First-principles data

r2SCAN meta-GGA run on WTa (space group Cmmm) finished: electron-phonon coupling parameter = 0.448, electron mean free path (EMFP) at room temperature = 9.995 nm
r2SCAN meta-GGA run on Nb6CN5 (space group Amm2) finished: electron-phonon coupling parameter = 0.209, electron mean free path (EMFP) at room temperature = 14.46 nm
r2SCAN meta-GGA run on Co2MoNb3 (space group Fmm2) finished: electron-phonon coupling parameter = 0.498, electron mean free path (EMFP) at room temperature = 2.887 nm
r2SCAN meta-GGA run on NiCo3Si8 (space group Pm-3m), under biaxial strain of +4.5% in the (110) plane, other dimensions fixed finished: electron-phonon coupling parameter = 0.387, electron mean free path (EMFP) at room temperature = 10.33 nm
DFT (PBEsol) run on Pt2Mo-type Ni2V (space group Immm) finished: electron-phonon coupling parameter = 0.360, electron mean free path (EMFP) at room temperature = 5.672 nm
r2SCAN meta-GGA run on InNbTi2 (space group Fm-3m) finished: electron-phonon coupling parameter = 0.402, electron mean free path (EMFP) at room temperature = 4.138 nm
r2SCAN meta-GGA run on MoGe (space group P2_13) (remark: doubtful) finished: electron-phonon coupling parameter = 1.198, electron mean free path (EMFP) at room temperature = 1.271 nm
DFT (PBEsol) run on VW (space group Fd-3m) finished: electron-phonon coupling parameter = 0.405, electron mean free path (EMFP) at room temperature = 8.989 nm
DFT (PBEsol) run on ScZnIn (space group F-43m) (remark: doubtful) finished: electron-phonon coupling parameter = 0.115, electron mean free path (EMFP) at room temperature = 16.63 nm
DFT (PBEsol) run on InAgPtSc (space group F-43m) (remark: doubtful: two programs disagree under PBEsol) finished: electron-phonon coupling parameter = 0.518
r2SCAN meta-GGA run on Ir3Ru3MoW (space group Amm2) finished: electron-phonon coupling parameter = 0.264, electron mean free path (EMFP) at room temperature = 13.26 nm
r2SCAN meta-GGA run on Al4Cu2NiRu (space group Pmmm) finished: electron-phonon coupling parameter = 0.336, electron mean free path (EMFP) at room temperature = 14.18 nm
r2SCAN meta-GGA run on GaPdYLa (space group Amm2) finished: electron-phonon coupling parameter = 0.596, electron mean free path (EMFP) at room temperature = 2.932 nm
DFT (PBEsol) run on TaNb2Al9 (space group Fmmm) (remark: doubtful) finished: electron-phonon coupling parameter = 0.098, electron mean free path (EMFP) at room temperature = 36.86 nm
r2SCAN meta-GGA run on AuBaSi (space group Pmma) finished: electron-phonon coupling parameter = 0.350, electron mean free path (EMFP) at room temperature = 8.324 nm
DFT (PBEsol) run on Pt3Cu (space group Cmmm) finished: electron-phonon coupling parameter = 0.258, electron mean free path (EMFP) at room temperature = 11.76 nm
DFT (PBEsol) run on ordered WGe0.5Si1.5 (space group Amm2) finished: electron-phonon coupling parameter = 0.111, electron mean free path (EMFP) at room temperature = 31.72 nm
r2SCAN meta-GGA run on MoTa3 (space group Cmcm), with the lattice vectors of V3Mo finished: electron-phonon coupling parameter = 0.567, electron mean free path (EMFP) at room temperature = 8.138 nm
DFT (PBEsol) run on Au2Ca (space group Imma) finished: electron-phonon coupling parameter = 0.272, electron mean free path (EMFP) at room temperature = 14.36 nm
DFT (PBEsol) run on ordered W0.375Mo0.625 (space group Fmmm) finished: electron-phonon coupling parameter = 0.361, electron mean free path (EMFP) at room temperature = 14.26 nm
r2SCAN meta-GGA run on IrRuZrSc (space group F-43m) finished: electron-phonon coupling parameter = 0.154, electron mean free path (EMFP) at room temperature = 28.74 nm
r2SCAN meta-GGA run on Ru3Ir (space group Pmm2) finished: electron-phonon coupling parameter = 0.443, electron mean free path (EMFP) at room temperature = 7.660 nm
r2SCAN meta-GGA run on Ti3NbC2N2 (space group Cmmm) finished: electron-phonon coupling parameter = 0.715, electron mean free path (EMFP) at room temperature = 3.957 nm
DFT (PBEsol) run on WV3Si2 (space group Fmm2), with the lattice vectors of Ta3WSi2 (remark: doubtful) finished: electron-phonon coupling parameter = 0.859, electron mean free path (EMFP) at room temperature = 1.256 nm